Calculated properties

When KAlTe2 [P42/m] (-3% biaxial strain in the (001) plane) is calculated with HSE, the strain normal to the (001) plane is 0.735 %. When ScRuZn5 [P4/mmm] (-2.4% biaxial strain in the (001) plane) is calculated with r²SCAN, the strain normal to the (001) plane is 3.458 %.